DFT results

NbCoPtSi₂ (space group I-4m2, no. 119) / PET-OMat-S (machine-learned potential) / lowest optical phonon frequency at Γ (imaginary shown as negative): 93.58 cm-1
MgTaCo₂ (space group P4/mmm, no. 123), ε_biax = -0.8% in the (001) plane / r²SCAN / lowest optical phonon frequency at Γ (imaginary shown as negative): 155.0 cm-1
HfMoN (space group P4/nmm, no. 129) / HSE / lowest optical phonon frequency at Γ (imaginary shown as negative): 125.1 cm-1
Pb₃Sn₃S₂Se₄ (space group P-3m1, no. 164), +1.5% strain applied along the [1-100] axis / PET-OMAD-S (machine-learned potential) / lowest optical phonon frequency at Γ (imaginary shown as negative): 25.79 cm-1
MgCdZnTe₃ (space group Imm2, no. 44) / GGA-PBEsol / lowest optical phonon frequency at Γ (imaginary shown as negative): 36.21 cm-1
BiGaSO₆ (space group P312, no. 149) / GGA-PBEsol / lowest optical phonon frequency at Γ (imaginary shown as negative): 85.57 cm-1 / ε_∞ (isotropic average): 5.224 / static refractive index n(0) averaged over directions: 2.286 / optical anisotropy Δn (n_e − n_o): 0.060
W₄SeTe₇ (space group Cm, no. 8), uniaxially strained by +1.6% along [001], zero transverse strain / r2SCAN+rVV10 / lowest optical phonon frequency at Γ (imaginary shown as negative): 20.47 cm-1
beta-HgS, [110]–[001] shear strain: +1.2% / GGA-PBEsol / lowest optical phonon frequency at Γ (imaginary shown as negative): 170.6 cm-1 / direction-averaged lattice contribution to the thermal conductivity at 300 K: 1.639 W/m·K / average κ_L at 300 K (isotopically pure): 1.644 W/m·K
CuGeF₆ (space group P-1, no. 2), under biaxial strain of -1.5% in the (001) plane, other dimensions fixed / r²SCAN / lowest optical phonon frequency at Γ (imaginary shown as negative): 130.1 cm-1
Fe₃Ge (space group Pm-3m, no. 221) / LDA / lowest optical phonon frequency at Γ (imaginary shown as negative): 171.0 cm-1
CaPdCu₄ (space group F-43m, no. 216), fixed CaPdAg₄ cell / PET-OMAD-S (machine-learned potential) / lowest optical phonon frequency at Γ (imaginary shown as negative): -48.80 cm-1
NbRu3Si4 (space group R3), on the lattice of NbCo3Si4 / r²SCAN / lowest optical phonon frequency at Γ (imaginary shown as negative): 172.8 cm-1